DFT results

TaNi5 (space group F-43m), neutral Ni vacancy (16-fold site), 24-atom cell / LDA / electronic DOS in a window of about ±0.4 eV centered on the Fermi energy: 0.891 states/eV per atom